Within DFT (PBE), trigonal TiNiAl (#156) is found to have a softest optical mode frequency at q = 0 (negative if unstable) of 100.7 cm^-1.

hexagonal SiGeC2 (#187) (-2.25% biaxial strain in the (10-10) plane) was studied in rev-vdW-DF2 (remark: doubtful), where its softest optical mode frequency at q = 0 (negative if unstable) equals 39.82 cm^-1.